Calculations on pyrite-type zinc diselenide with r2SCAN meta-GGA yield a density of 5.91 g/cm³, an energy above competing phases of 135 meV/atom and a cohesive energy of 2.61 eV/atom. Calculations on the (0001) surface of Ga₄C₃ [R3̄m] with r2SCAN meta-GGA yield a surface energy of 0.49 J/m². Calculations on Nb₂TaC₂ [C2/c] with r2SCAN meta-GGA yield a shear modulus of 138 GPa and a Young's modulus of 348 GPa. With the Boltzmann equation for a metal (on r²SCAN's electron-phonon coupling, with PBEsol's spin-orbit correction), we obtain for Hf₄KS₈ [R3̄m] a mean free path of electrons at 300 K in r2SCAN, with any correction for spin-orbit coupling of 4.4 nm, a phonon-limited resistivity at 300 K in r2SCAN, with any correction for spin-orbit coupling of 96.25 μΩ cm, a resistivity at 300 K of a square wire 8 nm wide in r2SCAN, with any correction for spin-orbit coupling of 85.2 μΩ cm, a Drude lifetime of the electrons at 300 K in r2SCAN, with any correction for spin-orbit coupling of 11.1 fs, a ratio of the highest to the lowest resistivity by direction in r2SCAN, with any correction for spin-orbit coupling of 67.71 and a phonon-limited resistivity at 300 K along the best direction in r2SCAN, with any correction for spin-orbit coupling of 64.64 μΩ cm. Calculations on Al₂GaMn [P4₂/mnm] with r2SCAN meta-GGA yield a formation energy of -0.14 eV per atom. With r²SCAN with the coupling to phonons, we obtain for ZnLa₃O [Imma] a Sommerfeld coefficient γ in r2SCAN, with any correction for spin-orbit coupling of 12.82 mJ/(mol K²). Calculations on Zr₃Ba₄O₁₀ [I4/mmm] with r2SCAN meta-GGA yield a volume of 15.7 Å³ per atom. Calculations on HgCu₂SiTeS₃ [Cm] with r²SCANh yield a theoretical least direct gap of 1.19 eV, a theoretical band gap with spin-orbit coupling of 1.15 eV, a density of 5.66 g/cm³ and an energy above competing phases of 86 meV/atom.